Computed values

Task: estimate the r2SCAN with HSE06 band edges result for a S vacancy in S2 Se1 Zn3 (Cc) (site 4a at 0.39 0.25 0.63) (remark: further charges may be stable).
Answer: transition level above valence band (+2/0) 1.52 eV, transition level below conduction band (+2/0) 1.46 eV, transition level above valence band (0/-2) 2.52 eV and transition level below conduction band (0/-2) 0.47 eV

Q: What does HSE06 give for interstitial Ti in O20 Sn9 Ti1 (C2/m)?
A: The transition level above valence band (+4/+3) is 2.32 eV and the transition level below conduction band (+4/+3) is 0.95 eV.

Q: What does r2SCAN with HSE06 band edges give for an O vacancy in K2 O21 S6 Sn1 (P-3) (site 6g at 0.18 0.75 0.47) (remark: further charges may be stable)?
A: The transition level above valence band (+1/0) is 1.02 eV and the transition level below conduction band (+1/0) is 4.74 eV.

Task: estimate the r2SCAN with HSE06 band edges result for a Ni-for-Zn substitution in S2 Te1 Zn3 (Cc) (site 4a at 0.04 0.4 0.03).
Answer: transition level above valence band (+1/0) 0.14 eV, transition level below conduction band (+1/0) 2.43 eV, transition level above valence band (0/-1) 1.70 eV and transition level below conduction band (0/-1) 0.88 eV